[r2SCAN+rVV10] hydroxylated bixbyite Y2O3(111), with 3.1 bridging OH per nm², etch step *Y + *OH + HF(g) + NH3(g) → *Y-F + H2O(g) + NH3(g) (HF turning OH into H2O, with NH3 as the proton's relay), surface unit cell of 1.94 nm² (remark: not checked against measurements): reaction energy from the separated reactants to the separated products = -0.63 eV
[rev-vdW-DF2] scission of Ni(CH₂CHCH₂)₂* into Ni(CH₂CHCH₂)(CH₂CCH₂)* and H* on the (100) face of the δ phase of Ni₂Si terminated by Ni (axes b < a < c) (remark: this method puts whole depositions too far uphill): energy change of the surface reaction, each species adsorbed on its own = 0.39 eV
[RPBE//rev-vdW-DF2] the reaction Mo(C6H6)* → Mo* + C6H6* on Mo(321) precovered with 16.2 O per nm², 1.11 nm² cell (remark: this method puts whole depositions too far uphill; an adsorbed state may be short-lived): energy change of the surface reaction, each species adsorbed on its own = 1.80 eV
[rev-vdW-DF2 on r2SCAN+rVV10 geometries] amorphous InGaZnO₄ network, reaction Zn-O + HCl → Zn-Cl + H-O of one molecule with one Zn-O bond, at a single typical bond 1.98 Å long, where the attacked zinc has 4 Zn–O bonds and the leaving oxygen has 3 O–Zn and 1 O–In bonds, the reacting one at 86°, 109° and 114° to the others (remark: the same calculation in r2SCAN+rVV10 missed its lab check on reaction energies; a learned potential made the glass; other bonds change too; the search is unsure in glasses with a metal; the molecule falls apart with no barrier; the attacked bond doesn't fully break; includes a lasting rearrangement of the glass): E(product) − E(empty glass) − E(free molecule) = 1.03 eV